Calculated properties

CoPd2Se4 (space group C2/m, monoclinic) by DFT-r2SCAN => Co 3d PDOS per atom integrated over occupied states 7.8, occupied Co 3d band center relative to the Fermi level -1.78 eV, Pd 4d PDOS per atom integrated over occupied states 8.9, occupied Pd 4d band center relative to the Fermi level -3.54 eV, Se 4p PDOS per atom integrated over occupied states 4.4, occupied Se 4p band center relative to the Fermi level -3.95 eV